{"compound": "cubic Rb2InMoF6", "space_group": "Fm-3m, no. 225", "method": "HSE", "calculated minimum vertical gap between the valence and conduction bands [eV]": 4.19}
{"compound": "SrNiHfS3", "space_group": "P21/m", "method": "r²SCAN", "incompressibility [GPa]": 77}
{"compound": "cubic Cs2PCl7", "space_group": "Fm-3m, no. 225", "method": "r2SCAN+rVV10", "n-type DOS effective mass [m_e]": 0.44, "effective DOS N_c (T = 300 K) [cm⁻³]": 7.3e+18, "energy separation to the next conduction band [eV]": 3.93, "hole effective mass m_p* [m_e]": 1.2, "m_dh* [m_e]": 9.7, "effective density of states for holes at room temperature [cm⁻³]": 7.5e+20}
{"compound": "LaMgNiCd", "space_group": "Cmc21", "method": "r²SCAN", "distance between the nearest lanthanum and nickel atoms [angstrom]": 2.62, "distance between the nearest magnesium and nickel atoms [angstrom]": 2.74, "distance between the nearest nickel and cadmium atoms [angstrom]": 2.75}
{"compound": "monoclinic SnNb(PO4)2", "space_group": "C2/m, no. 12", "method": "r²SCAN", "average QTAIM atomic volume of Sn [Å³]": 20.7, "average QTAIM atomic volume of Nb [Å³]": 10.5, "average QTAIM atomic volume of P [Å³]": 2.9, "average QTAIM atomic volume of O [Å³]": 15.7}
{"compound": "orthorhombic Fe5Al6", "space_group": "Immm, no. 71", "method": "r²SCAN", "V/N [Å³/atom]": 13.3}
{"compound": "tetragonal PbAc2S4", "space_group": "I-42d, no. 122", "method": "r2SCAN+rVV10", "average Bader charge of Pb [e]": 1.08, "average Bader charge of Ac [e]": 2.06, "average Bader charge of S [e]": -1.30}
{"compound": "monoclinic Na5UTe5", "space_group": "C2/m, no. 12", "method": "r2SCAN+rVV10", "energy above the convex hull [meV/atom]": 63, "cohesive energy per atom [eV/atom]": 3.20, "theoretical density [g/cc]": 4.38, "formation energy E_f calculated with spin–orbit coupling (SOC) [eV/atom]": -1.013}
{"compound": "orthorhombic La2RhPtZn4", "space_group": "Amm2, no. 38", "method": "r²SCAN", "avg. Im ε_inter for λ from 800 to 2500 nm": 29}
{"compound": "orthorhombic Fe4Pd3Pt", "space_group": "Pmma, no. 51", "method": "HSE", "calculated energy band gap [eV]": 0.00}
{"compound": "MnRu5", "space_group": "P-62m", "method": "r²SCAN", "remark": "metallic, and in good metals electrons carry most of the heat", "bulk modulus divided by modulus of rigidity": 1.65, "speed of sound (longitudinal) [km/s]": 6.54, "transverse elastic wave velocity v_t [km/s]": 3.79, "average sound velocity [km/s]": 4.20, "T_D [K]": 527, "κ_ph,min [W/m·K]": 1.4}
{"compound": "tetragonal BaPtGa6", "space_group": "P4/mmm, no. 123", "method": "r²SCAN", "dip position in the reflection spectrum [nm]": 490, "reflectance R(λ_dip) [%]": 51}
{"compound": "hexagonal CaMgAu", "space_group": "P-62m, no. 189", "method": "r²SCAN", "spectral width of the hyperbolic regime [eV]": 0.00, "avg. Im ε_inter for λ from 800 to 2500 nm": 35}
{"compound": "orthorhombic AgTe", "space_group": "Pnma, no. 62", "expt.": "density = 7.51 g/cm³ (empressite, natural massive mineral)", "method": "r2SCAN+rVV10", "theoretical density [g/cc]": 7.56}
{"compound": "orthorhombic Ce2Pd3Si3", "space_group": "Pmmn, no. 59", "method": "r²SCAN", "max. atomic-sphere spin moment m_s [Bohr magnetons]": 0.93}
{"compound": "monoclinic Ag3GeF7", "space_group": "Cm, no. 8", "method": "r2SCAN shifted to the HSE06 gap", "refractive index at 589 nm normal to the bc plane": 1.64, "RI at 589 nm (along b)": 1.71, "index of refraction for c-polarized light (589 nm)": 1.75}